| formula | space group | functional | result |
|---|---|---|---|
| tetragonal Li₄Rb₄TeSe₃ | I4mm | PBEsol | mean electronic relative permittivity 4.316; long-wavelength refractive index (mean over directions) 2.078; birefringence (extraordinary less ordinary index) -0.067 |
| tetragonal SnGa₄As₂Se | I4̄2m | r2SCAN | formation energy -0.3 eV per atom |